{"formula": "calcium molybdenum boride (CaMoB4)", "sg": "P6/mmm", "xc": "SevenNet-0 (machine-learned potential)", "B_0 [GPa]": 154}
{"formula": "intermetallic CaNiSn3", "sg": "I4mm", "xc": "PBEsol", "B_0 [GPa]": 68}
{"formula": "CsPbO6I", "sg": "P312", "xc": "PBEsol", "B_0 [GPa]": 43}
{"formula": "strontium cadmium tin oxide (SrCdSn2O6)", "sg": "R3", "xc": "PET-OMAD-S (machine-learned potential)", "B_0 [GPa]": 123}